{"formula": "LaCeIr₂Ga₆", "sg": "#38", "case": "(001) biaxial strain, ε = +2%", "xc": "MACE-MPA-0 (machine-learned potential)", "total energy per atom referenced to zero strain [meV/atom]": 2.999, "average in-plane stress (tensile positive) [GPa]": 1.139}
{"formula": "Pb₂MgSSe₂", "sg": "#44", "case": "uniaxial [100] strain of +1.5%, laterally clamped", "xc": "optB88-vdW", "total energy per atom referenced to zero strain [meV/atom]": 1.748, "stress along the uniaxial loading direction (positive for tension) [GPa]": 1.397}